{"formula": "K2MnGeF6", "sg": "R-3, rhombohedral", "case": "spin-parallel state", "xc": "LDA", "maximum spin magnetic moment on a single atom [Bohr magnetons]": 4.086}